Crystal, Symmetry, Functional, Result
PbLa2Cl8, "C2/m, No. 12", r²SCAN+rVV10, electron mass 25° off the [10−1] direction 5.3 m_0; electron m* (∥ b) 7.9 m_0; electron mass 24° off the [101] direction 31 m_0
Cs2AmO4, "I4/mmm, No. 139", r²SCAN, in-plane electron effective mass m*ab 2.8 m_0
K2TlIrBr6, R-3, r²SCAN+rVV10, in-plane electron effective mass m*ab 0.51 m_0; me* along c 0.85 m_0
BaHgSnS4, "Pnn2, No. 34", r²SCAN+rVV10, me* along c 0.26 m_0; electron m* (∥ b) 0.53 m_0; electron effective mass along a 0.60 m_0
Cs3HgH5, "I4/mcm, No. 140", r²SCAN, in-plane electron effective mass m*ab 1.4 m_0; me* along c 0.53 m_0
Sr14Fe14O39, "P1, No. 1", r²SCAN+U, electron mass 23° off the [11−1] direction 3.2 m_0; electron mass 27° off the [1−11] direction 5.6 m_0; electron mass 3° off the [011] direction 10 m_0
BaNiNpO6, C2, r²SCAN+U, effective electron mass at 7° to the ab-plane normal 30 m_0; electron m* (∥ b) 34 m_0
Na2CdUBr8, "P2/m, No. 10", r²SCAN+U, electron effective mass along [101] 9.4 m_0; electron m* (∥ b) 15 m_0; electron effective mass along [10−1] 34 m_0
Ca3Fe3SbSi2O14, P321, r²SCAN+U, me* along c 2.1 m_0
GdPuBr6, "C2, No. 5", r²SCAN+rVV10, electron m* (∥ b) 45 m_0
CsDyGeBr6, "P312, No. 149", r²SCAN+rVV10, in-plane electron effective mass m*ab 1.7 m_0; me* along c 2.0 m_0
Pb2FePuO8, "Cmmm, No. 65", r²SCAN, me* along c 0.81 m_0; electron m* (∥ b) 24 m_0; electron effective mass along a 24 m_0
SrLuSi4N7, "P63mc, No. 186", r²SCAN, in-plane electron effective mass m*ab 0.48 m_0; me* along c 0.61 m_0
Ba2TmCu3O6, "P4/mmm, No. 123", r²SCAN, in-plane electron effective mass m*ab 0.68 m_0; me* along c 27 m_0
Sc2SnSe4, "Cmcm, No. 63", r²SCAN, electron effective mass along a 0.39 m_0; electron m* (∥ b) 0.64 m_0; me* along c 2.1 m_0
Cs2RbSr2Br7, I4/mmm, r²SCAN+rVV10, in-plane electron effective mass m*ab 0.39 m_0; me* along c 0.42 m_0
Rb3LaO3, Imma, r²SCAN, me* along c 0.48 m_0; electron m* (∥ b) 0.54 m_0; electron effective mass along a 0.56 m_0
Sr6Lu2Al4O15, "C2, No. 5", r²SCAN, electron m* (∥ b) 0.42 m_0; effective electron mass at 22° to the ab-plane normal 0.43 m_0; electron mass 2° off the [10−1] direction 0.46 m_0
Ba2SrWO6, "C2/m, No. 12", r²SCAN, electron m* (∥ b) 0.66 m_0; electron mass 11° off the c-axis 0.76 m_0; conduction-band effective mass 11° off the bc-plane normal 1.9 m_0
RbKCdBr4, "P21/m, No. 11", r²SCAN+rVV10, electron m* (∥ b) 0.42 m_0; electron mass 3° off the c-axis 0.43 m_0; conduction-band effective mass 3° off the bc-plane normal 0.48 m_0
MgTiSiO5, "Cc, No. 9", r²SCAN, electron mass 10° off the c-axis 1.4 m_0; conduction-band effective mass 10° off the bc-plane normal 8.0 m_0; electron m* (∥ b) 9.4 m_0
NaPaAs2, "R-3m, No. 166", r²SCAN+rVV10, in-plane electron effective mass m*ab 9.8 m_0; me* along c 2.6 m_0
C6H4CrErNO6, "P212121, No. 19", r²SCAN+rVV10, electron effective mass along a 7.2 m_0; electron m* (∥ b) 11 m_0
LuAcS3, "Cmcm, No. 63", r²SCAN, electron effective mass along a 0.35 m_0; electron m* (∥ b) 0.55 m_0; me* along c 0.71 m_0